Calculated properties

crystal  symmetry  case  functional  result
AgMn₂InTe₄  I-42m, No. 121  under biaxial strain of -0.75% in the (001) plane  DFT-PBEsol  theoretical Eg 0.83 eV
TiRhZn  C2/c, No. 15  -  PET-OMat-S (machine-learned potential)  compression modulus 150 GPa